Computed values

HSE06 run on Cd2OS in Pmn21 finished: heat of formation = -0.83 eV/atom
r²SCAN run on BaCrSe3 in P6_3/mmc, no. 194 finished: heat of formation = -1.31 eV/atom
r²SCAN+U run on Ba2CrF6 in Cmce finished: heat of formation = -3.71 eV/atom
r²SCAN+rVV10 run on As4Ge2Sr3 in C2/c, no. 15 finished: heat of formation = -0.95 eV/atom
optB86b-vdW run on ClOTl in R-3m, no. 166 finished: heat of formation = -0.80 eV/atom
r²SCAN+rVV10 run on Al2Te4Zn in Pmm2, no. 25 finished: heat of formation = -0.51 eV/atom
r²SCAN+U run on Co3F15Fe2 in P1, no. 1 finished: heat of formation = -2.32 eV/atom
r²SCAN run on CdSr2 in I4/mmm, no. 139 finished: heat of formation = -0.24 eV/atom